Calculated properties

According to PBEsol on r²SCAN geometries, dissolved Cu in diniobium nitride (space group P-31m, No. 162) (chemical-potential range limited by precipitation of the pure elements or by vacancies forming spontaneously, without other compounds as competing phases) (remark: not checked against measurements) has an activation energy for interstitial diffusion at equilibrium under Nb-rich conditions, referenced to the most stable site of 2.78 eV and an activation energy for interstitial diffusion at equilibrium under N-rich conditions, referenced to the most stable site of 4.39 eV.